First-principles data

DFT-PBEsol predicts that cubic BaTiO3 (space group Pm-3m) (+2.25% shear strain between [001] and [110]) has a harmonic mean of the directional hole effective masses of 1.088 m₀, a strain energy per atom of 2.534 meV/atom and a stress in shear of 2.865 GPa.
DFT-r2SCAN predicts that YSc₄AlN₆ (space group Cm, no. 8) has a harmonic mean of the directional hole effective masses of 0.368 m₀.
r2SCAN+SOC predicts that an ultrathin sheet of aluminum monoselenide (constrained to the GaSe lattice) has a harmonic mean of the directional hole effective masses of 2.829 m₀.
optB88-vdW predicts that Al2NP (space group P-6m2) (remark: doubtful: it relaxed to a cell whose proportions differ from the given one's by over 8%) has a harmonic mean of the directional hole effective masses of 1.466 m₀.
r2SCAN+rVV10 predicts that InGaSSe (space group R3m, no. 160) (-3% uniaxial deformation along [112̄0]) has a harmonic mean of the directional hole effective masses of 0.346 m₀.
DFT-PBE predicts that ordered Ge₀.₁₂₅Si₀.₈₇₅C (space group R3m, no. 160) has a harmonic mean of the directional hole effective masses of 0.670 m₀.
PBEsol+D3 predicts that AuAsSSe (space group R3m, no. 160) (at a pressure of 3 GPa) has a harmonic mean of the directional hole effective masses of 0.522 m₀.
PW91 gives In₂GaAlO₆ (space group P6̄m2, no. 187) (sheared by +3% between the [0001] and [112̄0] axes) (remark: doubtful) a harmonic mean of the directional hole effective masses of 1.764 m₀.